Simulation summary

Crystal	Symmetry	Case	Functional	Result	lab value
Y6ScMg5 intermetallic	Immm, #71	-	r2SCAN meta-GGA	per-atom electron population of the occupied Y(4d) states 2.4; occupied Y 4d band centre relative to EF -1.06 eV; per-atom electron population of the occupied Sc(3d) states 1.7; occupied Sc 3d band centre relative to EF -0.91 eV	-
Cu9In4 intermetallic	P-43m, #215	-	r2SCAN meta-GGA	stiffness matrix element C11 193 GPa; stiffness matrix element C12 85.2 GPa; stiffness matrix element C44 55.0 GPa	-
Cu10Fe2Sb4S13	I-42m, #121	121Sb Mössbauer effect	r2SCAN meta-GGA	Sb Mössbauer isomer shift with respect to InSb -3.42 mm/s; antimony nuclear quadrupole coupling e²Qq 10.45 mm/s; Vzz(Sb) -23.8 ×10²¹ V/m²; asymmetry parameter η of the Sb EFG tensor 0.35	-
chalcopyrite ZnGeAs2	-	-	r2SCAN shifted to the HSE06 gap	ordinary-ray index of refraction at a wavelength of 589 nm 4.37; refractive index along the c axis at 589 nm 4.56	refractive index 3.5604 (at 11500 nm, in the basal plane, 300 K), refractive index 3.5871 (at 11500 nm, along c, 300 K)